Simulation summary

Task: estimate the r²SCAN result for CaScCuTe3 in P21/m.
Answer: electron effective mass 0.46 electron masses

Q: What does N12 give for MgZn4O5 in I4/m?
A: The electron effective mass is 0.24 electron masses.

Task: estimate the PET-MAD-S 1.6 (machine-learned potential) result for Zn₆Ag₂B (zinc silver boride) in Fm3̄m, #225.
Answer: volume 14.5 Å³ per atom

Q: What does vdW-DF2 give for SnBi₄S₇ (tin bismuth sulfide) in P3̄m1, #164 (uniaxial strain ε = +1.2% along [112̄0])?
A: The theoretical smallest direct gap is 0.663 eV.